Calculated properties

Within r²SCAN on r²SCAN+rVV10 geometries, an N atom (in C6H19N3Sb; bonded to 2 C and Sb) of reacted Sb(NMe2)3 (turned into C6H19N3Sb (with H from the slab, on O)) on (101)-oriented α-cristobalite SiO₂ with a single-silanol surface concentration of 4.9 × 10¹⁴ cm⁻² (coverage 0.61 per nm²) (remark: other products may be lower) is found to have an initial-state Bader charge of N (no core hole) of -1.30 e. neutral loss of NCO on electron ionization of gaseous In(NCO)₂ (products: In(NCO)⁺ + NCO + 2 e⁻) was studied in CCSD(T)//ωB97X-D3(BJ) (remark: not checked against measurements), where its thermochemical threshold at 0 K equals 11.03 eV. rutile TiO2 with 1 La for Ti and 1 Ta for Ti in 16 formula units (lowest arrangement found, stress-free, space group P1, the ideal rutile cell's axes a ≤ b) was studied in LDA (remark: not checked against measurements; the rutile cell is partly reconstructed; the rutile cell can't hold a distortion that may lower it; the cell is polar, so this may be a frozen ferroelectric's response; undoped rutile TiO2 comes out much too soft; includes local shifts around the defects), where its polarization P from ionic displacements and formal charges equals 16.0 μC cm⁻². Hf_Al in aluminium arsenide (AlAs) (charge +1) was studied in r²SCAN, where its on-site IFC of Hf (isotropic) equals 14.2 eV/Å².